Calculated properties

Calculations on AsMn2PSe8 (space group P-1) with HSE06 hybrid DFT (remark: doubtful: it includes the strain energy of another functional's geometry) yield a mixing enthalpy with respect to C2/m MnAsSe4 and C2/m MnPSe4 of 0.375 meV/atom.